{"compound": "Ta4NbRu3", "space_group": "P4/mmm, #123", "method": "DFT (r2SCAN)", "Fermi-level DOS including spin-orbit effects [per eV per atom]": 0.51, "cohesive energy with SOC [eV/atom]": 7.22}
{"compound": "Sr6Bi3O2", "space_group": "I4/mmm, #139", "method": "r2SCAN+rVV10", "Fermi-level DOS including spin-orbit effects [per eV per atom]": 0.33}
{"compound": "CoIr3", "space_group": "Pmmn", "method": "DFT (r2SCAN)", "Fermi-level DOS including spin-orbit effects [per eV per atom]": 0.85, "cohesive energy with SOC [eV/atom]": 5.92}
{"compound": "Pt2Cu3Zn", "space_group": "P21/m, #11", "method": "DFT (r2SCAN)", "Fermi-level DOS including spin-orbit effects [per eV per atom]": 0.33, "cohesive energy with SOC [eV/atom]": 4.16}